First-principles data

crystal, symmetry, method, remark, theoretical band gap [eV], experimental value
AgAs2Br, P3m1, HSE06, -, 1.1, -
Li2PdPtH6, R-3, HSE06, -, 0.0, -
KAgBaCl4, P21/m, HSE06, -, 4.7, -
cadmium sulfide, P6_3mc, GW (G0W0@r2SCAN), -, 2.4, CdS (hexagonal (greenockite)): band gap 2.42 eV (direct)
Sc3Ni2IrSn3, P-62m, r2SCAN, -, 0.0, -
Rb5PaO5, C2/c, HSE06, -, 3.1, -
LaRhTe, P6_3/mmc, HSE06, -, 0.0, -
DyCd3, Cmcm, r2SCAN, 4f levels left out, 0.0, -
Rb2TaI2Br4, Fmmm, HSE06, -, 1.2, -
Co3NbO8, P1, r2SCAN+U, -, 1.3, -
Ca2PtSb2, C2/m, HSE06, -, 0.0, -
Ba2AuO3, Cmcm, HSE06, -, 3.4, -